compound, symmetry, case, theory, remark, result
m-HfO2, -, "interstitial Ru, charge +2, spin 1, about Ci symmetry, nucleus: O with 4 Hf at 2.18 to 2.29 Å, 2.64 Å from the atom with the most spin, mean of 2 alike", DD-PBE0 on HSE06 geometries, the ground state is unsure, isotropic ¹⁷O hyperfine coupling a -21.4 MHz; axial ¹⁷O hyperfine coupling b (A∥ = a + 2b) -5.11 MHz; net spin on the atom (in its Voronoi cell) 0.069 electrons
α-quartz SiO2, -, "F-for-O substitution complexed with an Al-for-Si substitution, charge -1, spin 1/2, about C1 symmetry, nucleus: O with 2 Si at 1.60 to 1.65 Å, 1.65 Å from the atom with the most spin", PBEsol on HSE06 geometries, this charge is never the stable one, isotropic ¹⁷O hyperfine coupling a -64.8 MHz; axial ¹⁷O hyperfine coupling b (A∥ = a + 2b) -3.37 MHz; quadrupole coupling eQVzz/h of ¹⁷O -5.46 MHz; net spin on the atom (in its Voronoi cell) 0.028 electrons
alpha-Al2O3, -, "interstitial H complexed with interstitial H, charge -1, spin 1/2, about C1 symmetry, nucleus: O with 4 Al at 1.86 to 1.95 Å and 1 H at 2.03 Å, 2.03 Å from the atom with the most spin", hybrid DFT (HSE06), this charge is never the stable one, isotropic ¹⁷O hyperfine coupling a -39.1 MHz; axial ¹⁷O hyperfine coupling b (A∥ = a + 2b) -9.32 MHz; quadrupole coupling eQVzz/h of ¹⁷O 2.18 MHz; field-gradient asymmetry η 0.59; net spin on the atom (in its Voronoi cell) 0.051 electrons; net s spin on the atom (in its PAW sphere) 0.005 electrons
wurtzite ZnO, P63mc, "F on O's site next to a vacancy of Zn, charge 0, spin 1/2, about C1 symmetry, nucleus: O with 3 Zn at 1.89 Å, 3.53 Å from the atom with the most spin", hybrid DFT (HSE06), -, isotropic ¹⁷O hyperfine coupling a -3.13 MHz; axial ¹⁷O hyperfine coupling b (A∥ = a + 2b) -3.21 MHz; quadrupole coupling eQVzz/h of ¹⁷O 3.53 MHz; field-gradient asymmetry η 0.03; net spin on the atom (in its Voronoi cell) 0.018 electrons; net s spin on the atom (in its PAW sphere) 0.001 electrons
InGaZnO4, #10, "interstitial F complexed with an Al-for-Ga substitution, Ga and Zn ordered in rows, charge +2, spin 3/2, about C1 symmetry, nucleus: O with 1 Ga at 1.85 Å and 1 Al at 1.96 Å, with the most spin", r²SCAN on HSE06 geometries, in a test radical the isotropic part was over 25% off the all-electron value, isotropic ¹⁷O hyperfine coupling a -27.2 MHz; axial ¹⁷O hyperfine coupling b (A∥ = a + 2b) -32.0 MHz